Relaxed structures from a DFT study of Y on Zr's site next to interstitial H in ZrO2 (P21/c)

They can include metastable forms and reference structures, such as a clean host or a free molecule. Learned potentials proposed many of the starting structures, and made any amorphous part.

A periodic cell (HO192YZr95), relaxed in r2SCAN:
289
Lattice="12.0494 0 -10.5175 -14.5882 -5.2251 -5.2588 -8.5635 10.4501 -10.5175" pbc="T T T"
Zr -10.173 5.489 -24.763
O -6.626 6.577 -23.783
O -11.266 3.907 -23.558
O -4.304 6.103 -22.853
O -9.44 6.116 -22.849
Zr -12.88 5.004 -22.558
Zr -7.716 5.008 -22.56
Zr -5.483 7.621 -22.139
O -8.906 3.493 -21.85
O -7.061 6.494 -21.152
O -1.906 6.533 -21.211
O -7.077 1.263 -21.146
O -11.729 3.962 -20.926
O -6.588 3.955 -20.917
O -1.407 9.187 -20.922
O -9.884 1.741 -20.211
O -4.755 1.726 -20.224
O -9.89 6.964 -20.217
O -4.741 6.967 -20.216
O 0.362 7.195 -20.092
Zr -13.316 2.834 -19.932
Zr -8.155 2.832 -19.926
Zr -3.036 2.803 -19.942
Zr -3.007 8.04 -19.928
Zr 2.315 8.115 -19.932
H -0.024 7.948 -19.611
Zr -5.929 0.21 -19.504
Y -0.816 5.343 -19.491
Zr -16.228 5.442 -19.511
Zr -11.075 5.445 -19.508
Zr -5.924 5.44 -19.507
O -14.49 4.368 -19.226
O -9.347 4.351 -19.219
O -4.197 4.357 -19.231
O 0.974 9.559 -19.222
O -7.501 1.34 -18.516
O -2.353 1.307 -18.531
O -12.65 6.57 -18.524
O -7.508 6.569 -18.521
O -2.424 6.608 -18.458
O 2.832 6.605 -18.513
O -7.021 -1.346 -18.288
O -1.94 3.807 -18.259
O -17.322 3.88 -18.29
O -12.171 3.879 -18.293
O -7.022 3.875 -18.288
O -1.825 9.105 -18.301
O -10.329 0.873 -17.581
O -5.173 0.868 -17.588
O -0.025 0.858 -17.586
O -15.482 6.096 -17.588
O -10.329 6.094 -17.58
O -5.202 6.075 -17.572
O 5.143 6.096 -17.579
O -0.001 6.11 -17.489
Zr -8.598 -0.219 -17.3
Zr -3.439 -0.223 -17.31
Zr -18.897 5.007 -17.306
Zr -13.748 5.008 -17.308
Zr -8.595 5.004 -17.301
Zr -3.456 5.005 -17.292
Zr 1.713 5.011 -17.296
Zr -11.513 2.394 -16.877
Zr -6.36 2.387 -16.875
Zr -1.213 2.375 -16.874
Zr -11.511 7.618 -16.877
Zr -6.36 7.614 -16.876
Zr -1.219 7.597 -16.851
Zr 3.961 7.618 -16.864
O -4.627 -1.741 -16.595
O -14.928 3.479 -16.6
O -9.784 3.487 -16.586
O -4.639 3.479 -16.584
O 0.528 3.469 -16.61
O -4.622 8.696 -16.597
O 0.521 8.723 -16.583
O -2.774 -3.948 -15.896
O -13.089 1.27 -15.889
O -7.942 1.268 -15.887
O -2.786 1.262 -15.889
O 2.373 1.269 -15.891
O -13.086 6.495 -15.901
O -7.94 6.49 -15.886
O -2.793 6.479 -15.854
O 2.386 6.502 -15.879
O -7.453 -1.269 -15.661
O -2.296 -1.267 -15.665
O -17.761 3.958 -15.661
O -12.604 3.965 -15.665
O -7.457 3.955 -15.658
O 2.85 3.959 -15.656
O -7.453 9.179 -15.662
O -2.308 9.181 -15.659
O -2.305 3.952 -15.647
O -5.599 -3.487 -14.965
O -0.444 -3.461 -14.963
O -15.919 1.75 -14.951
O -5.612 1.735 -14.955
O 4.7 1.744 -14.952
O -15.918 6.969 -14.965
O -0.458 1.742 -14.95
O -10.77 1.752 -14.946
O -10.773 6.975 -14.933
O -5.619 6.97 -14.945
O -0.477 6.995 -14.909
Zr -9.034 -2.389 -14.674
Zr -3.871 -2.387 -14.677
Zr 1.291 -2.38 -14.676
Zr -19.339 2.832 -14.673
Zr -14.183 2.834 -14.677
Zr -9.035 2.834 -14.668
Zr -3.88 2.831 -14.671
Zr 1.273 2.834 -14.678
Zr 6.429 2.834 -14.672
Zr -9.029 8.054 -14.67
Zr -3.879 8.051 -14.666
Zr 3.511 0.227 -14.252
Zr -17.102 5.447 -14.251
Zr -11.948 0.22 -14.245
Zr -6.796 0.218 -14.248
Zr -1.64 0.219 -14.247
Zr -11.954 5.439 -14.249
Zr -6.796 5.437 -14.249
Zr -1.646 5.441 -14.237
Zr 3.509 5.446 -14.246
O -10.212 -0.865 -13.972
O -5.063 -0.875 -13.964
O 0.097 -0.868 -13.967
O -20.513 4.367 -13.971
O -15.367 4.36 -13.971
O -10.215 4.372 -13.952
O -5.062 4.353 -13.961
O 0.096 4.362 -13.971
O 5.245 4.356 -13.964
O -5.059 9.581 -13.967
O -3.21 -3.872 -13.263
O -13.526 1.348 -13.261
O -8.372 1.344 -13.262
O -3.216 1.344 -13.26
O 1.936 1.349 -13.263
O 7.091 1.345 -13.263
O -13.514 6.581 -13.291
O -8.373 6.564 -13.254
O 1.933 6.57 -13.257
O -3.224 6.57 -13.244
O -13.037 3.886 -13.05
O -13.041 -1.35 -13.035
O -7.89 -1.346 -13.032
O -2.733 -1.34 -13.032
O 2.422 -1.338 -13.032
O -18.202 3.883 -13.036
O -7.892 3.877 -13.031
O -2.737 3.879 -13.024
O 2.418 3.882 -13.03
O -7.887 9.1 -13.038
O -6.032 -4.34 -12.339
O -16.356 0.864 -12.329
O -11.206 0.851 -12.318
O -6.044 0.869 -12.328
O -0.892 0.867 -12.325
O 4.261 0.878 -12.328
O 9.417 0.875 -12.336
O -6.047 6.084 -12.321
O -0.902 6.079 -12.307
O -11.226 6.087 -12.248
Zr -14.62 -0.228 -12.047
Zr -9.467 -0.22 -12.044
Zr -4.312 -0.22 -12.044
Zr 0.842 -0.219 -12.043
Zr 5.981 -0.21 -12.043
Zr -14.626 4.999 -12.047
Zr -9.471 5.002 -12.033
Zr -4.307 5.001 -12.037
Zr 0.84 5.007 -12.042
Zr -12.402 7.661 -11.682
Zr -7.23 -2.829 -11.618
Zr -2.078 -2.826 -11.616
Zr -17.55 2.389 -11.627
Zr -12.395 2.393 -11.62
Zr -7.226 2.391 -11.622
Zr -2.073 2.39 -11.618
Zr 3.072 2.398 -11.62
Zr 8.232 2.395 -11.622
Zr -7.209 7.61 -11.636
Zr -2.078 7.617 -11.616
O -10.642 -1.755 -11.345
O -5.497 -1.739 -11.334
O -0.344 -1.736 -11.332
O 4.807 -1.729 -11.334
O -15.858 3.497 -11.344
O -10.647 3.468 -11.345
O -5.492 3.477 -11.337
O -0.336 3.472 -11.341
O 4.808 3.483 -11.335
O -10.615 8.706 -11.336
O -5.486 8.696 -11.348
O -8.801 -3.962 -10.637
O -3.653 -3.956 -10.635
O -13.967 1.233 -10.634
O -8.794 1.261 -10.637
O -3.651 1.266 -10.631
O 1.504 1.267 -10.632
O 6.654 1.272 -10.631
O -8.821 6.514 -10.619
O -3.656 6.491 -10.625
O -13.552 3.865 -10.479
O -13.471 -1.285 -10.406
O -8.322 -1.272 -10.403
O -3.17 -1.269 -10.402
O 1.984 -1.268 -10.401
O -8.317 3.966 -10.41
O -3.167 3.955 -10.4
O 1.983 3.959 -10.402
O -8.27 9.214 -10.414
O -11.632 -3.485 -9.699
O -6.48 -3.483 -9.7
O -6.48 1.746 -9.695
O -1.325 1.739 -9.697
O 3.827 1.741 -9.696
O -11.648 1.765 -9.685
O -6.495 6.98 -9.695
Zr -15.049 -2.395 -9.419
Zr -9.9 -2.394 -9.419
Zr -4.748 -2.394 -9.416
Zr 0.407 -2.394 -9.415
Zr -9.887 2.832 -9.41
Zr -4.745 2.83 -9.415
Zr 0.408 2.829 -9.416
Zr -12.817 0.216 -8.999
Zr -7.662 0.219 -8.992
Zr -2.509 0.217 -8.99
Zr 2.648 0.215 -8.989
Zr 7.795 0.243 -8.99
Zr -7.658 5.431 -8.976
Zr -2.51 5.445 -8.989
O -16.244 -0.883 -8.707
O -11.077 -0.866 -8.718
O -5.929 -0.869 -8.71
O -0.779 -0.876 -8.704
O 4.387 -0.875 -8.705
O -10.941 4.391 -8.71
O -5.918 4.365 -8.713
O -0.776 4.355 -8.717
O -9.243 -3.882 -8.007
O -9.239 1.343 -8.003
O -4.086 1.342 -8.004
O 1.071 1.339 -8.005
O 6.222 1.344 -8.005
O -4.093 6.571 -8.004
O -13.911 -1.355 -7.779
O -8.758 -1.346 -7.777
O -3.605 -1.347 -7.773
O 1.549 -1.348 -7.773
O -8.69 3.878 -7.755
O -3.603 3.878 -7.772
O -12.071 -4.36 -7.067
O -6.913 0.869 -7.07
O -1.761 0.867 -7.069
O 3.397 0.858 -7.066
Zr -10.335 -0.215 -6.791
Zr -5.181 -0.218 -6.79
Zr -0.029 -0.225 -6.785
Zr 5.13 -0.233 -6.788
Zr -5.179 5.003 -6.781
Zr -13.247 -2.827 -6.371
Zr -8.104 -2.833 -6.369
Zr -8.094 2.395 -6.361
Zr -2.946 2.391 -6.365
Zr 2.21 2.387 -6.364
O -11.511 -1.742 -6.086
O -6.369 -1.743 -6.087
O -1.214 -1.747 -6.073
O -6.356 3.478 -6.074
O -1.212 3.477 -6.081
O -9.677 -3.955 -5.378
O -4.523 1.269 -5.376
O 0.632 1.261 -5.378
O -9.189 -1.263 -5.146
O -4.045 -1.264 -5.147
O -4.037 3.952 -5.141
O -2.194 1.739 -4.447
Zr -5.629 -2.389 -4.174
Zr -3.381 0.23 -3.743
Zr 1.773 0.216 -3.737
O -1.651 -0.867 -3.454
O -6.804 -0.866 -3.449
O 0.198 1.341 -2.753
O -4.481 -1.335 -2.525
Zr -0.901 -0.211 -1.541

A periodic cell (HO192YZr95, charge -2), relaxed in r2SCAN:
289
Lattice="12.0494 0 -10.5175 -14.5882 -5.2251 -5.2588 -8.5635 10.4501 -10.5175" pbc="T T T"
Zr -10.201 5.438 -24.76
O -6.623 6.571 -23.775
O -11.296 3.879 -23.548
O -9.449 6.093 -22.838
O -4.292 6.107 -22.848
Zr -12.886 4.981 -22.557
Zr -7.712 5.008 -22.549
Zr -5.482 7.618 -22.13
O -8.892 3.481 -21.854
O -1.895 6.502 -21.171
O -7.052 1.268 -21.139
O -7.055 6.496 -21.146
O -11.711 3.961 -20.926
O -6.57 3.96 -20.908
O -1.418 9.175 -20.927
O 0.468 6.923 -20.33
O -9.877 1.74 -20.217
O -4.73 1.751 -20.202
O -9.891 6.966 -20.215
O -4.723 6.962 -20.225
Zr -13.321 2.846 -19.953
Zr -8.153 2.837 -19.926
Zr -2.992 2.853 -19.919
Zr 2.15 8.047 -19.937
Zr -2.993 8.061 -19.927
Zr -5.914 0.226 -19.501
Zr -16.237 5.438 -19.512
Zr -11.079 5.442 -19.511
Zr -5.889 5.448 -19.476
Zr -0.735 5.465 -19.534
O -14.486 4.388 -19.219
O -9.345 4.356 -19.229
O -4.164 4.359 -19.198
O 0.957 9.554 -19.227
O -2.329 6.549 -18.564
O -7.491 1.347 -18.522
O -2.348 1.34 -18.515
O -12.65 6.579 -18.526
O -7.499 6.568 -18.524
O 2.873 6.572 -18.548
O -7.011 -1.346 -18.284
O -17.314 3.908 -18.272
O -12.168 3.889 -18.291
O -7.024 3.886 -18.291
O -1.814 3.86 -18.328
O -1.883 9.081 -18.289
O 0.212 6.303 -17.806
O -10.314 0.877 -17.592
O -5.17 0.861 -17.583
O -0.004 0.884 -17.6
O -15.478 6.114 -17.585
O -10.329 6.096 -17.591
O -5.16 6.126 -17.587
O 5.154 6.091 -17.58
Zr -8.59 -0.216 -17.303
Zr -3.44 -0.231 -17.297
Zr -18.905 5.01 -17.292
Zr -13.754 5.005 -17.307
Zr -8.594 5.009 -17.306
Zr -3.333 5.044 -17.259
Zr 1.717 5.021 -17.335
Zr -11.513 2.392 -16.889
Zr -6.342 2.409 -16.881
Zr -1.219 2.395 -16.871
Zr -11.51 7.618 -16.889
Zr -6.342 7.618 -16.868
Zr 3.963 7.615 -16.881
Zr -1.216 7.487 -16.834
O -4.625 -1.753 -16.592
O -14.938 3.503 -16.581
O -9.78 3.484 -16.603
O -4.671 3.509 -16.588
O 0.498 3.544 -16.584
H -1.431 5.54 -16.637
O 0.526 8.737 -16.59
O -4.699 8.797 -16.55
O -2.778 -3.969 -15.89
O -2.785 1.208 -15.886
O -13.077 1.278 -15.883
O -7.945 1.261 -15.893
O 2.389 1.262 -15.906
O -13.089 6.499 -15.9
O -7.954 6.495 -15.903
O 2.391 6.493 -15.901
O -3.068 6.641 -15.864
O -7.448 -1.279 -15.656
O -2.297 -1.298 -15.651
O -2.401 3.786 -15.681
O -12.6 3.959 -15.669
O -7.463 3.959 -15.661
O 2.868 3.951 -15.667
O -7.482 9.204 -15.655
O -17.768 3.965 -15.644
O -2.319 9.205 -15.65
O -5.606 -3.507 -14.964
O -10.754 1.734 -14.966
O -5.634 1.72 -14.962
O -0.437 1.717 -14.974
O 4.706 1.74 -14.959
O -15.912 6.968 -14.96
O -10.763 6.97 -14.972
O -0.443 7.061 -14.964
O -0.451 -3.489 -14.95
O -15.927 1.766 -14.918
O -5.688 7.028 -14.906
Zr -9.031 -2.402 -14.673
Zr -3.88 -2.407 -14.667
Zr 1.278 -2.392 -14.667
Zr -19.329 2.833 -14.66
Zr -14.183 2.835 -14.68
Zr -9.027 2.826 -14.684
Zr -3.921 2.814 -14.659
Zr 1.291 2.843 -14.673
Zr 6.433 2.837 -14.67
Zr -9.027 8.059 -14.68
Zr -3.891 8.068 -14.631
Zr -11.947 0.223 -14.256
Zr -6.805 0.207 -14.251
Zr -1.64 0.216 -14.256
Zr 3.515 0.223 -14.252
Zr -11.94 5.444 -14.269
Y -1.678 5.404 -14.301
Zr 3.511 5.444 -14.251
Zr -6.799 5.452 -14.251
Zr -17.096 5.448 -14.246
O -10.217 -0.88 -13.967
O -5.071 -0.891 -13.962
O 0.092 -0.882 -13.955
O -10.212 4.35 -13.98
O -20.515 4.357 -13.956
O -15.363 4.364 -13.961
O -5.079 4.371 -13.962
O 5.26 4.361 -13.972
O 0.179 4.309 -13.916
O -5.082 9.62 -13.931
O -3.209 -3.886 -13.266
O -13.522 1.345 -13.26
O -8.37 1.337 -13.266
O -3.22 1.303 -13.267
O 1.94 1.341 -13.263
O 7.092 1.346 -13.263
O -13.518 6.572 -13.278
O -8.383 6.573 -13.27
O 1.948 6.572 -13.265
O -3.306 6.62 -13.16
O -7.895 -1.351 -13.029
O -2.737 -1.358 -13.028
O -13.039 -1.344 -13.03
O 2.421 -1.343 -13.027
O -2.818 3.818 -12.984
O -18.187 3.886 -13.018
O -13.037 3.881 -13.044
O -7.896 3.872 -13.034
O 2.486 3.876 -13.021
O -7.891 9.109 -13.026
O -11.184 6.101 -12.371
O -6.039 -4.345 -12.341
O -16.348 0.869 -12.306
O -11.191 0.878 -12.341
O -6.042 0.867 -12.332
O -0.889 0.872 -12.331
O 4.271 0.876 -12.337
O 9.419 0.874 -12.338
O -6.082 6.069 -12.299
O -0.869 6.117 -12.246
Zr -9.46 5.005 -12.056
Zr -14.612 -0.215 -12.039
Zr -9.467 -0.22 -12.047
Zr -4.309 -0.227 -12.049
Zr 0.84 -0.22 -12.041
Zr 5.995 -0.222 -12.047
Zr -14.611 5.007 -12.048
Zr -4.313 5.019 -12.03
Zr 0.828 5.005 -12.049
Zr -12.37 7.614 -11.651
Zr -7.23 -2.841 -11.622
Zr -2.076 -2.84 -11.619
Zr -17.528 2.399 -11.603
Zr -12.381 2.396 -11.625
Zr -7.223 2.391 -11.623
Zr -2.086 2.387 -11.618
Zr 3.081 2.396 -11.625
Zr 8.231 2.385 -11.617
Zr -7.226 7.617 -11.622
Zr -2.082 7.601 -11.612
O -10.656 -1.726 -11.329
O -5.501 -1.741 -11.335
O -0.345 -1.742 -11.333
O 4.808 -1.728 -11.33
O -15.8 3.497 -11.327
O -10.647 3.489 -11.345
O -5.503 3.476 -11.325
O -0.354 3.476 -11.32
O 4.821 3.481 -11.334
O -10.645 8.721 -11.349
O -5.495 8.707 -11.327
O -3.656 -3.958 -10.634
O -8.811 -3.944 -10.636
O -13.953 1.276 -10.631
O -8.801 1.266 -10.64
O -3.656 1.262 -10.631
O 1.502 1.269 -10.633
O 6.653 1.259 -10.632
O -8.794 6.488 -10.648
O -3.658 6.486 -10.581
O -13.478 -1.258 -10.399
O -8.325 -1.265 -10.401
O -3.172 -1.271 -10.403
O 1.981 -1.268 -10.398
O -13.464 3.963 -10.425
O -8.318 3.953 -10.407
O -3.174 3.957 -10.378
O 1.98 3.956 -10.4
O -8.325 9.174 -10.395
O -11.636 -3.476 -9.701
O -6.483 -3.481 -9.704
O -11.618 1.727 -9.718
O -6.48 1.738 -9.697
O -1.331 1.739 -9.685
O 3.834 1.731 -9.707
O -6.474 6.974 -9.691
Zr -15.048 -2.388 -9.416
Zr -9.9 -2.391 -9.416
Zr -4.752 -2.397 -9.42
Zr 0.409 -2.397 -9.409
Zr -9.89 2.828 -9.424
Zr -4.745 2.834 -9.412
Zr 0.4 2.835 -9.415
Zr -12.814 0.23 -8.988
Zr -7.663 0.219 -8.993
Zr -2.512 0.216 -8.989
Zr 2.644 0.221 -8.984
Zr 7.788 0.2 -8.981
Zr -7.645 5.444 -9.001
Zr -2.512 5.45 -8.974
O -16.236 -0.874 -8.711
O -11.087 -0.875 -8.701
O -5.933 -0.872 -8.706
O -0.783 -0.874 -8.706
O 4.357 -0.891 -8.693
O -11.081 4.321 -8.717
O -5.917 4.354 -8.7
O -0.774 4.362 -8.701
O -9.246 -3.87 -8.001
O -9.235 1.347 -8.01
O -4.088 1.346 -8.002
O 1.061 1.343 -8.005
O 6.22 1.337 -8.006
O -4.085 6.576 -7.977
O -13.908 -1.344 -7.769
O -8.758 -1.339 -7.771
O -3.61 -1.34 -7.776
O 1.539 -1.342 -7.77
O -8.749 3.883 -7.78
O -3.599 3.882 -7.759
O -12.076 -4.342 -7.053
O -6.911 0.874 -7.072
O -1.767 0.868 -7.066
O 3.403 0.901 -7.087
Zr -10.338 -0.218 -6.786
Zr -5.182 -0.216 -6.788
Zr -0.029 -0.219 -6.784
Zr 5.129 -0.244 -6.771
Zr -5.173 5.008 -6.773
Zr -13.257 -2.83 -6.352
Zr -8.102 -2.831 -6.364
Zr -8.097 2.399 -6.364
Zr -2.942 2.394 -6.359
Zr 2.211 2.391 -6.366
O -11.526 -1.732 -6.066
O -6.371 -1.731 -6.076
O -1.222 -1.739 -6.086
O -6.358 3.479 -6.077
O -1.209 3.482 -6.08
O -9.675 -3.949 -5.37
O -4.52 1.269 -5.374
O 0.629 1.282 -5.38
O -9.197 -1.269 -5.138
O -4.042 -1.264 -5.15
O -4.036 3.957 -5.135
O -2.193 1.744 -4.442
Zr -5.618 -2.39 -4.165
Zr -3.379 0.223 -3.737
Zr 1.768 0.227 -3.727
O -1.652 -0.87 -3.455
O -6.807 -0.875 -3.448
O 0.19 1.351 -2.744
O -4.479 -1.336 -2.528
Zr -0.899 -0.221 -1.528
